{"compound": "Sn2Pb13Si", "space_group": "P3m1", "method": "DFT-HSE06", "D(E) averaged from about 0.4 eV below to about 0.4 eV above EF [states/eV per atom]": 0.220}